Calculated properties

DFT-PBE predicts that face-centered cubic K has a density of 0.880 g/cm³. In the lab, K (cubic, Im-3m) shows a density of 862 kg/m³ (298 K). DFT-PBE gives the (001) trirutile MgTa2O6 surface (9.2 Å film) an electron affinity of 4.8 eV. SevenNet-0 (machine-learned potential) predicts that the (101) face of stishovite (SiO2) (11.3 Å film) has a surface energy of 1.8 J/m². Experiment gives SiO2 (amorphous) a mean surface energy of 0.259 J/m² (296 K, surface enthalpy, dried precipitated silica gel, heat of solution calorimetry). DFT-PBE predicts that the point defect Sn_{Nb} (next to 3 C and 3 N) in TaNb2CN2 [P3m1, #156] (1 in 8) has a substitution energy of 4.9 eV. MACE-MPA-0 (machine-learned potential) predicts that a 2D sheet of ordered Zn0.5Hg0.5TiO2Cl2 has an energy of formation of -1.9 eV per atom. DFT-PBE gives the point defect S_{Cl} (next to 2 Ti) in a sheet of ZnTiO2Cl2 (1 in 8) (remark: doubtful) an ionization potential of 7.5 eV. DFT (LDA) predicts that a neutral P vacancy (site 2 of 2) in Al4P3As [Amm2] (under -1.2% of biaxial strain in the (001) plane, 32-atom cell) (remark: doubtful: the moment doesn't fit the electron count, so bands are partly filled on this k-mesh) has a net spin moment of the cell of 0.642 μB and a largest spin moment on one atom of 0.038 μB. PBE0@PBE predicts that the (10-10) wurtzite CdS surface [P63mc, #186] (10.7 Å film) has an ionization potential of 7.0 eV. Experimentally, CdS (P63mc) has an ionisation energy of 7.21 eV.